monolayer of In2SeTe2 adopting the α-In2Se3 structure, layer sequence Te–In–Se–In–Te from top to bottom, in a form that is polar, but stacked as AbBaC, on its own relaxed lattice by DFT (PBEsol) (remark: not checked against measurements; the gap closes away from the polar form, so it's sensitive to the k-mesh) => energy relative to the polar form 16.65 meV per 5-atom cell